Crystal	Space group	Theory	Spread in the absorption edge across light polarizations [eV]	ε∞ (IPA)	α at λ = 589 nm [per μm]
Lu₂CuO₄	I4/mmm, No. 139	r²SCAN+U with independent particles and r²SCAN+U's gap	2.89	5.55	30.78